Simulation summary

Crystal	Symmetry	Case	Theory	Remark	Result
ordered Si₀.₅Sn₀.₅	Amm2, no. 38	-	DFT-PBEsol	-	volume 27 Å³ per atom
CsTlK₂I₄	P2/m, no. 10	-	HISS	-	electron effective mass 0.55 m_0
V₂AuC	R-3m, no. 166	-	DFT-HSE06	doubtful: it includes the strain energy of another functional's geometry	formation energy per atom -0.4 eV per atom
TaPt	Pmma	-	r2SCAN+D3(BJ)-ATM+SOC	-	⟨vF⟩ 3.928 10⁵ m/s
LaFe₂P₂	I4/mmm, no. 139	6 GPa	DFT-r2SCAN	-	mean density of states in a window of roughly ±0.2 eV centred on EF 0.652 states/eV per atom
HfV₂Mo₃	Cmmm, no. 65	-	PET-MAD-S 1.6 (machine-learned potential)	-	VRH shear modulus G 56.86 GPa; polycrystalline Young's modulus (Hill) 152.9 GPa; Voigt-Reuss-Hill Poisson ratio ν_VRH 0.345; longitudinal wave velocity of the polycrystalline aggregate 4.908 km/s; vt (polycrystal) 2.389 km/s; elastic Debye temperature θD 318.6 K
Ga₅N₃Sb₂	R3m, no. 160	-	PET-OMat-S (machine-learned potential)	without LO-TO splitting	maximum zone-center phonon frequency (no LO-TO splitting) 647 1/cm
ordered Ba₂As₀.₅P₀.₅	P4/mmm, no. 123	-	DFT-HSE06	-	lowest optical phonon frequency at Γ (imaginary shown as negative) 35.83 1/cm